Within LAK on r2SCAN geometries, Pb-substituted GaSb (F-43m, 3.12% Pb occupancy on the Ga site, 5.5×10²⁰ cm⁻³) (periodic impurity array (q = 0), undoped r2SCAN+rVV10 latt. params., w/o SOC) (remark: not checked against measurements; its carriers are neither clearly free nor bound) is found to have a CBM weight on Pb of 2.3 % and a conduction band edge spin splitting (minority minus majority) of 0.020 eV.